Calculated properties

[r²SCAN+rVV10] single Ru adatom at a close-packed step of Cu(100) (remark: this method missed its lab check on metal adatoms; one such structure, met by chance): E_ads (free-atom reference) after it has entered or rearranged the surface = -4.820 eV